Simulation summary

crystal, symmetry, case, method, remark, average nearest-neighbor outward relaxation at the defect site [Å], maximum host-atom displacement [Å]
ZnBeS2, Pna2_1, "neutral Be monovacancy, cell size N_atoms = 32", r²SCAN, -, 0.056, 0.083
Al4GeSiO10, Amm2, "neutral O vacancy (site 5 of 6), 48-atom cell", HSE06, -, -0.118, 0.463
W2Se3Te, P3m1, "neutral Se antisite on the Te site (site 1 of 2), cell size N_atoms = 36", r²SCAN+rVV10, -, -0.049, 0.052
Ga2InRuSc4, R-3m, "neutral In antisite on the Sc site (8-fold site), cell size N_atoms = 32", r²SCAN, -, 0.022, 0.263
HfSn2SiO8, Immm, "neutral Hf-on-Sn antisite, 24-atom cell", r²SCAN, -, 0.004, 0.030
YbBO3, R-3c, "neutral Yb vacancy, 40-atom cell", r²SCAN, -, 0.137, 0.145
AlIn2Sb3, Pmmn, "neutral In monovacancy (site 2 of 2), cell size N_atoms = 24", PBEsol, -, -0.202, 0.682
ZnIr2Sr, R-3m, "neutral Ir monovacancy, cell size N_atoms = 32", r²SCAN, -, -0.069, 0.260
MnV2Br6, C2/m, "neutral Br monovacancy (next to 3 V), cell size N_atoms = 27", r²SCAN+rVV10, not the ground state, -0.027, 0.091
ZnBa2AsSb, P2_1/m, "neutral Ba monovacancy (3-fold site), cell size N_atoms = 30", r²SCAN, -, -0.022, 0.162
OsLiCl6, C2/m, "neutral Cl antisite on the Li site, cell size N_atoms = 32", r²SCAN+rVV10, -, 0.184, 0.588
Sc4Pt2AgCu, R-3m, "neutral Sc-on-Pt antisite, 32-atom cell", r²SCAN, -, -0.006, 0.241